At the DD-PBE0 on HSE06 geometries level, a V(O) center in tetragonal rutile SnO₂ (charge +1, spin 1/2, about C2v symmetry, nucleus: Sn with 5 O at 1.98 to 2.04 Å, 3.98 Å from the atom with the most spin) (remark: the isotropic part lacks core polarization) shows an isotropic ¹¹⁹Sn hyperfine coupling constant A_iso of -997 MHz and a ¹¹⁹Sn dipolar hyperfine coupling T (A∥ = a_iso + 2T) of -31.0 MHz. According to DD-PBE0 on HSE06 geometries, a V(O)-Sn(Si) pair in α-quartz SiO₂ (charge -1, spin 1/2, about C1 symmetry, nucleus: Sn with 3 O at 2.02 to 2.04 Å, part of the defect and with the most spin) (remark: the isotropic part lacks core polarization) has an isotropic ¹¹⁹Sn hyperfine coupling constant A_iso of -8189 MHz and a ¹¹⁹Sn dipolar hyperfine coupling T (A∥ = a_iso + 2T) of -238 MHz. According to DD-PBE0 on HSE06 geometries, a V(Si)-Sn(Si) pair in Si-I (charge -1, spin 1/2, about C2h symmetry, nucleus: Sn with 6 Si at 2.81 to 2.84 Å, part of the defect, 2.84 Å from the atom with the most spin) (remark: sensitive to the k-mesh; rough, as it's sensitive to the k-mesh; the isotropic part lacks core polarization) has an isotropic ¹¹⁹Sn hyperfine coupling constant A_iso of 240 MHz and a ¹¹⁹Sn dipolar hyperfine coupling T (A∥ = a_iso + 2T) of -17.7 MHz.